Computed values

Task: estimate the HSE06 result for C on Si's site next to Mg on Si's site in 4H-SiC [P63mc] (on the hexagonal site of Si and the quasi-cubic site of Si, net spin 3 μB at charge +1 and 2 μB at charge 0) (remark: the spin is unsure).
Answer: (+/0) donor level above the valence band 0.32 eV and (+/0) donor level below the conduction band 2.82 eV

Q: What does transition-state theory with Eckart tunneling on r²SCAN-D4//ωB97X-D3(BJ) give for the gas-phase reaction GeCl4 + (CH3)2NNH2 → GeCl3NHN(CH3)2 + HCl (remark: the same calculation in ωB97M-V missed its lab check on rates)?
A: The base-10 logarithm of the limiting high-pressure rate constant k∞ in cm³ molecule⁻¹ s⁻¹ at 100 °C is -22.1, the base-10 logarithm of the limiting high-pressure rate constant k∞ in cm³ molecule⁻¹ s⁻¹ at 200 °C is -20.6, the base-10 logarithm of the limiting high-pressure rate constant k∞ in cm³ molecule⁻¹ s⁻¹ at 300 °C is -19.6 and the base-10 logarithm of the limiting high-pressure rate constant k∞ in cm³ molecule⁻¹ s⁻¹ at 400 °C is -18.9.

Q: What does r²SCAN+rVV10 give for the band of the bend of OH bonded to two Al (mixed with the wag of CH2 bonded to C and Ru; the 2nd highest in wavenumber of 3 such; one mode per cell) at the reacting site after the step Ru(dmbd)(CO)3 → Ru(dmbd)(CO)2* + CO (dmbd = 2,3-dimethylbutadiene) on OH-terminated α-Al2O3(0001) with 15.3 bridging OH nm⁻² (1.4 nm² cell) (remark: not checked against measurements; the product may have lower forms)?
A: The out-of-plane IR intensity per cell is 2.5 km/mol.

Q: What does CCSD(T)//ωB97X-D3(BJ) give for the gas-phase EI fragmentation pathway HfCl4(CO) + e⁻ → [HfCl4]⁺ + CO + 2e⁻ (remark: not checked against measurements)?
A: The thermochemical threshold Eth(0 K) is 11.73 eV.

Task: estimate the optB88-vdW//rev-vdW-DF2 result for CH3/Rh(211) (methylcyclopentadienyl precoverage 1.7 nm⁻²) (1.78 nm² cell) (remark: the same calculation in rev-vdW-DF2 missed its lab check on clean surfaces; the layer has a lower arrangement that the search missed; the clean surface's cell may differ in width).
Answer: adsorption energy relative to that on the clean surface (positive = destabilized) -0.04 eV

Q: What does rev-vdW-DF2 give for SiHCl3 adsorbed on the CH2CHCH2-precovered Si-terminated CoSi2(111) surface (6.3 CH2CHCH2/nm²) (1.12 nm² cell) (remark: this method missed its lab check on clean surfaces; the surface itself rearranges; the search may have missed a lower arrangement of the layer)?
A: The adsorbate binding energy (negative = attractive) is -0.43 eV and the adsorption energy relative to that on the clean surface (positive = destabilized) is -0.04 eV.

Q: What does dielectric-dependent r²SCAN hybrid on r²SCAN geometries give for the perfect screw dislocation in InP (indium phosphide) [F-43m] (Burgers vector 1/2⟨110⟩, line along ⟨110⟩, core structure: shuffle set, in the middle of a six-membered ring, dipole array with cores 20 Å apart) (remark: the same calculation in HSE06 missed its lab check)?
A: The highest occupied level relative to the bulk VBM (bulk band gap 1.5 eV) is 0.16 eV and the LUMO energy above the bulk valence-band edge, with a bulk bandgap of 1.5 eV is 1.28 eV.

Task: estimate the PBEsol on rescaled r²SCAN geometries result for an extra S atom in amorphous Ti35Si22N43 (mean over cells, without zero-point energy) (remark: not checked against measurements; a site's energy may be too low, if the glass itself settled; a most stable site has a host atom moved to another place, and a lower one may have been missed; the glass itself settled at a site, which makes this unsure; the glass itself settled at a saddle, which makes this unsure; for H in metallic glasses such barriers are mostly above the measured ones; a learned potential made the glass).
Answer: diffusion activation energy 3.31 eV